DFT results

AlSb [F-43m], C on Al's site, charge +1; GGA-PBEsol; separation between the carbon atom and each of its 4 nearest antimony atoms: 2.31 Å; spring constant along the C–Sb axis for each of the 4 nearest Sb atoms: 4.2 eV/Å²